crystal	space group	system	expt.	method	remark	surface energy [J/m2]
Pt3Pd2	C2/m	(100) surface, 8.0 Å film	-	PBEsol	-	1.9
(001) rock-salt zinc oxide surface	Fm-3m, cubic	8.5 Å film	-	PBEsol	-	0.8
(11-20) ordered Mg0.5Zn0.5O surface	R-3m, rhombohedral	7.6 Å film	-	PET-OMat-S (machine-learned potential)	-	1.7
Ga2NP	P3m1	(11-20) surface, 7.0 Å film	-	PBE	doubtful: it includes the strain energy of another functional's geometry	0.3
titanium dioxide(B)	C2/m, monoclinic	(100)-oriented surface, 17.6 Å film	TiO2 (rutile, P42/mnm): mean surface energy = 2.2 J/m² (calorimetry)	MACE-MPA-0 (machine-learned potential)	-	0.7
(10-10) PtCuSn2 surface	P-3m1, trigonal	10.6 Å film	-	PET-MAD-S 1.6 (machine-learned potential)	-	0.9
Heusler MnCo2Si	Fm-3m	(110) surface, 5.9 Å film	-	PBE	doubtful: it includes the strain energy of another functional's geometry	2.3
(111) L12 Pt3Fe surface	Pm-3m, cubic	4.5 Å film	-	vdW-DF-cx	not the ground state; doubtful: it includes the strain energy of another functional's geometry	2.3
(11-20) CSi3 surface	R3m, rhombohedral	10.0 Å film	-	Tersoff (force field)	-	1.3
(100) CdMnTe2 surface	Pmn21, orthorhombic	4.6 Å film	-	PBE	not the ground state	0.2
(11-20) ordered Mg0.5Hg0.5S surface	R3m, rhombohedral	8.1 Å film	-	WC	doubtful: it includes the strain energy of another functional's geometry	0.4
(11-20) Cd2AsCl surface	P3m1, trigonal	4.5 Å film	-	MACE-MPA-0 (machine-learned potential)	-	0.1
HfZr	R-3m	(10-10) surface, 3.6 Å film	-	PBEsol	-	1.8
(11-20) CuPt-ordered In0.5Ga0.5As surface	-	6.2 Å film	-	PET-OMat-S+D3(BJ) (machine-learned potential)	-	0.7
(11-20) ordered Ga0.5Al0.5N surface	P3m1, trigonal	6.3 Å film	-	PET-OMAD-S (machine-learned potential)	-	2.1
(010) CaMgC4 surface	Cm, monoclinic	7.4 Å film	-	PET-OMAD-S (machine-learned potential)	-	0.5